Computed values

| crystal | space group | case | method | remark | result |
|---|---|---|---|---|---|
| the reaction Co(Me-amd)2* + H* → Co(Me-amd)* + HMe-amd* on Co/Si-terminated CoSi(100) precovered with 10.2 H per nm² | - | 1.56 nm² cell, HMe-amd: N,N'-dimethylacetamidine, Me-amd: N,N'-dimethylacetamidinate | rev-vdW-DF2 | this method missed its lab check on clean surfaces' barriers; a lower minimum lies just before the saddle; DFT didn't follow the whole path | activation energy Ea (reference: reactants adsorbed separately) 1.28 eV |
| 4H-SiC | - | Si-on-C antisite complexed with a substitutional vanadium impurity at the Si site, 4H polytype, charge -1, C3v symmetry, atom: the defect's Si, with 3 Si and 1 V as neighbours | RPBE at r2SCAN's lattice | - | largest wavenumber from the one-atom partial Hessian (rest of the lattice frozen) 472 1/cm |
| ZnO(10-10) (wurtzite), fluorinated, 11.9 F per square nanometre | - | Al atom (in AlCl2; bonded to 2 Cl, and to F and O of the surface) of reacted AlCl3 (split into AlCl2 (on F and O) and Cl (on Zn)), coverage 0.75 × 10¹⁴ cm⁻² | PBEsol ΔSCF on r2SCAN+rVV10 geometries | not checked against measurements; the surface is metastable, as it has a lower form; other products may be lower | Al 2p3/2 CLS relative to Al coordinated to 3 Cl in an isolated AlCl3 molecule -1.51 eV |
| OH-terminated α-cristobalite SiO2(101), 4.9 single SiOH/nm² | - | reaction O-Co(C5H5)* + iPrOH → O-Co(OiPr)* + CpH (co-reactant's ligand exchange; following O-H* + CoCp2 → O-Co(C5H5)* + CpH; the grafted Co is bonded to one O and one OH of the surface), lateral cell area of 1.63 nm² | transition-state theory on rev-vdW-DF2//r2SCAN+rVV10 | r2SCAN+rVV10 missed its lab check on barriers; a second program differs on some of this step's energies; its electronic state is in doubt; the products lie above the transition state; the reference surface isn't in its lowest form; the reference surface relaxed to a lower form | log10 of the surface reaction rate constant in s⁻¹, starting from the adsorbed state, at 100 °C -1.8; log10 of the surface reaction rate constant in s⁻¹, starting from the adsorbed state, at 200 °C 1.1; log10 of the surface reaction rate constant in s⁻¹, starting from the adsorbed state, at 300 °C 3.0; log10 of the surface reaction rate constant in s⁻¹, starting from the adsorbed state, at 400 °C 4.3 |
| rhombohedral Bi2Se3 | R-3m | substitutional Co impurity at the Bi site (Co_Bi) | r2SCAN+rVV10 | - | cobalt Bader net charge at a total defect charge of -1 0.82 e |
| gaseous Zr(OMe)4(SMe2) | - | name: (dimethyl sulfide)tetramethoxozirconium | ωB97M-V//ωB97X-D3(BJ) | - | S 3p character of the vertically ionized orbital 51 %; O 2p character of the vertically ionized orbital 32 %; H 1s character of the vertically ionized orbital 11 %; RMS radius of the orbital vacated by vertical ionization 2.3 Å |
| reaction ScCp2Cl* → Sc(cyclo[CCHCHCHCH])CpCl* + H* on Al/Sc-terminated Al3Sc(111) precovered with 5.4 C2H5 per nm² | - | lateral cell area: 2.03 nm² | optB88-vdW//rev-vdW-DF2 | the same calculation in rev-vdW-DF2 missed its lab check on clean surfaces' barriers; the barrier may be too high, as the path starts above the reactants' lowest state; it binds differently on the clean surface | ETS(covered) − ETS(clean), both relative to the gas phase 2.01 eV |
| gas-phase abstraction Al(CH3CH(CH3)O)(CH3)2 + NH2 → Al(CH3CH(CH2)O)(CH3)2 + NH3 | - | - | ωB97X-D3(BJ) | - | molar reaction entropy ΔrS at T = 298 K and p = 1 bar -1.9 J/(mol K); zero-point vibrational energy contribution to the heat of reaction 1.0 kJ mol⁻¹ |